DFT results

Calculations on ScGaAlN3 (I4mm) with PET-MAD-S 1.6+D3(BJ) (machine-learned potential) yield a shear modulus (VRH average) of 168.1 GPa, a Young's modulus (Voigt–Reuss–Hill average) of 406.2 GPa, an elastic stiffness c11 of 485.5 GPa, an elastic stiffness c12 of 52.49 GPa, an elastic stiffness c13 of 153.8 GPa and an elastic stiffness c33 of 395.2 GPa.
Calculations on cubic ScPtBi (F-43m, #216) with GGA-PBEsol (remark: without LO-TO splitting) yield a highest optical phonon frequency at Γ of 202 cm^-1.
Calculations on monoclinic Ba2SrMgS4 (P2/m, #10) with GW (G₀W₀@r²SCAN) yield a calculated E_gap of 3.5 eV.
Calculations on RbBaBi (P4/nmm) with r²SCAN yield a calculated E_gap of 0.9 eV.
With GGA-PBEsol, we obtain for HfPtSi (P-62m) (remark: without LO-TO splitting) a highest optical phonon frequency at Γ of 382 cm^-1.
With GGA-PBEsol, we obtain for tetragonal Cs2SrF4 (I4/mmm, #139) a volume per atom of 23 Å³/atom.
Calculations on monoclinic CsRbTl2Hg2S4 (P2, #3) with GGA-PBEsol yield a maximum phonon frequency at Γ (simulation cell) of 352.3 cm^-1.
With MS1, we obtain for tetragonal Hf2NbAu (P4/mmm, #123) a volume per atom of 19 Å³/atom.
Calculations on TiS2 (P42/mnm) with GFN1-xTB (tight binding) (remark: doubtful: it relaxed to a cell whose proportions differ from the given one's by over 8%; without LO-TO splitting) yield a highest optical phonon frequency at Γ of 376 cm^-1.
Calculations on rhombohedral BaSrBiTaO6 (R3, #146) with SevenNet-0 (machine-learned potential) yield a bulk modulus K of 111 GPa.
Calculations on orthorhombic Mn2SnSe4 (Cmmm, #65) with MACE-MPA-0 (machine-learned potential) yield a volume per atom of 23 Å³/atom.
With GGA-PBEsol, we obtain for YSi (P21/m) a density of states within about 0.4 eV of the Fermi energy of 0.541 states/eV per atom.